We ran r2SCAN+rVV10 on a surface O atom (bonded to O and 4 La; 2.2 Å below the adsorbate-free surface's top heavy atom) beside reacted F2 (split into 2 × F (on La)) on clean hexagonal La₂O₃(0001) (adsorption density 0.83 nm⁻²) (remark: other products may be lower) and found that its internuclear distance of the oxygen-oxygen bond is 1.48 angstrom, its d_min(O–La) is 2.61 angstrom and its longest O–La bond is 2.86 angstrom. When an O atom (bonded to O, and to Ti of the surface; one of 2 alike) of intact adsorbed O2 on TiN(111), with a full layer of NH in the places of the next N (coverage 1.08 per nm²) is calculated with r2SCAN+rVV10 (remark: an idealized termination; a bond of the surface opens), the internuclear distance of the oxygen-oxygen bond is 1.47 angstrom, the distance from adsorbate O to the bonded surface Ti atom is 1.85 angstrom and the z coordinate relative to the highest non-hydrogen atom of the slab without adsorbate is 2.5 angstrom. We ran r2SCAN on Ge on Y's site next to interstitial O in cubic Y2O3 in Ia-3 (charge +1, C1 symmetry) and found that its O–O bond length at the defect is 1.472 angstrom and its total spin moment m_spin is 0 Bohr magnetons. When an O atom (bonded to O, and to As of the surface) of intact adsorbed O3 on bare In₀.₅Ga₀.₅As(110) surface (adsorption density 0.69 nm⁻²) is calculated with r2SCAN+rVV10 (remark: the alloy is an ordered stand-in; at best metastable, as a reacted form is lower), the internuclear distance of the oxygen-oxygen bond is 1.44 angstrom, the distance from adsorbate O to the bonded surface As atom is 1.85 angstrom and the z coordinate relative to the highest non-hydrogen atom of the slab without adsorbate is 0.9 angstrom. We ran r2SCAN+rVV10 on an O atom (bonded to O, and to 2 Hf of the surface) of intact adsorbed O3 on bare monoclinic HfO2(001) (coverage 0.95 per nm²) (remark: the surface is metastable, as it has a lower form; at best metastable, as a reacted form is lower; a bond of the surface opens) and found that its internuclear distance of the oxygen-oxygen bond is 1.51 angstrom, its shortest O–Hf_surf bond distance is 2.09 angstrom, its d_max(O–Hf_surf) is 2.17 angstrom and its z coordinate relative to the highest non-hydrogen atom of the slab without adsorbate is 0.1 angstrom.